Ti₂CrWMn₂ [P4mm, no. 99], 1 + 1 superlattice; r2SCAN meta-GGA; E_f: 0.03 eV per atom
InCrFBr₂ [P4/mmm, no. 123]; vdW-DF2 (remark: doubtful: it includes the strain energy of another functional's geometry); E_f: -1.53 eV per atom
La₄MgAgPb₂ [P4/mmm, no. 123], 3 + 3 superlattice; HSE06 hybrid DFT; E_f: -0.51 eV per atom
RbZnP [P6₃/mmc, no. 194]; DFT (PBEsol); electron band mass: 0.14 m_0
Ag₅Pd₅Sn₂ [Pmmm, no. 47], 1 + 1 superlattice; r2SCAN meta-GGA; D_calc: 10.77 g/cm3; mean nearest-neighbor separation: 2.805 Å; unit-cell parameter a: 4.076 Å; cell length b: 4.152 Å; length of lattice vector c: 11.92 Å; average distance d_avg from Pd to the 12 nearest atoms: 2.876 Å
Pt₆AgAu [P4/mmm, no. 123], 2 + 2 superlattice; TM; calculated VBM–CBM gap: 0.00 eV
Cu₂SnSTe₂ [Imm2, no. 44]; r2SCAN+SOC (remark: doubtful: it includes the strain energy of another functional's geometry); E_f: -0.23 eV per atom
In₂SbAs [P4/nmm, no. 129], 2 + 2 superlattice; r2SCAN meta-GGA; incompressibility: 61 GPa